Computed values

formula  system  method  remark  average Bader charge on added H atoms coordinated to 1 O [e]  average H–O distance for added H with 1 bonded O neighbours [Å]
a rearranged form of hydroxylated tetragonal SrTiO3(001), SrO-ended, with OH that bridge two Sr and lattice OH, after adsorbing 5.0 HF per nm²  1.21 nm² cell  r2SCAN+rVV10  a rebuilt layer, which a real surface needn't reach  0.63  0.988